Formula, Symmetry, Theory, Formation energy [eV per atom]
Au3TaTe4, I-42m, r2SCAN+rVV10, 0.04
Li5P, P-3m1, DFT (r2SCAN), -0.45
Ba4Pd3Si5, P-6m2, DFT (r2SCAN), -0.66
K2Zn2TeS4, C2/m, r2SCAN+rVV10, -0.88